Simulation summary

* TiMo (Pmmn), (100) surface plane, 4.4 Å film: hybrid DFT (HSE06) (remark: doubtful: it includes the strain energy of another functional's geometry) specific surface energy 2.4 J/m^2
* Sc4AsTe3 (I4/mmm), P substituting for Te (site 1 of 2), 1 in 12: PET-MAD-S 1.6 (machine-learned potential) substitution energy E_sub -0.7 eV
* Ti2WB2, slab model of the (100) surface, about 9 Å thick (on the ordered crystal's own axes): DFT-PBEsol unit-cell edge length a 3.148 angstrom, b-axis length 5.983 angstrom, average nearest-neighbor distance ⟨dNN⟩ 2.098 angstrom, thickness t measured between outermost atomic centres 7.885 angstrom
* NiAs-type SnCu, Cu-site Fe (Fe_{Cu}), 1 in 16: MACE-MPA-0 (machine-learned potential) substitution energy E_sub 0.4 eV
* Mg2TiAu3 (P4/mmm), (101) surface plane, 9.1 Å film: r²SCAN+D3(BJ)-ATM (remark: doubtful: it includes the strain energy of another functional's geometry) specific surface energy 1.5 J/m^2
* ZrAu (P4/mmm), Au-site Li (Li_{Au}), 1 in 16: DFT (r2SCAN) density of states N(E) averaged over approximately EF ± 0.4 eV 0.964 states/eV per atom
* K2MnH6 (Fm-3m): hybrid DFT (HSE06) net magnetic moment μ 0.3 μB per atom
* Al2CS (P-4m2), C-site As (As_{C}), 1 in 8: DFT (r2SCAN) (remark: doubtful) substitution energy E_sub 0.0 eV
* ScAlN2 (P3m1), (11-20) surface plane, 8.3 Å film: DFT (LDA) ionization potential (IP) 4.8 eV
* SrRuIrGa2 (I-4m2), (100) surface plane, 8.5 Å film: MS1 work function 3.8 eV
* BaPtAuBiSb (P21/m): MS0 ΔHf -0.8 eV/atom
* CsAuSe3 (C2/c), (100) surface plane, 9.1 Å film: hybrid DFT (HSE06) calculated band gap 2.2 eV